{"compound": "Ti", "space_group": "No. 194", "system": "10-atom titanium nanoislands of triangular shape supported on the (0001)-oriented surface, non-reconstructed, each a single atomic layer continuing the substrate stacking, 6×6 surface unit cell, one A-step terminated (square microfacets), one B-step terminated (triangular microfacets)", "method": "RPBE on rescaled PBEsol geometries", "remark": "not checked against measurements; includes the corners and the periodic images", "relative energy of the island with A-type edges with respect to the one with B-type edges [meV]": 190, "energy difference between A-step and B-step islands (EA − E_B) per atomic spacing of perimeter [meV]": 14.1}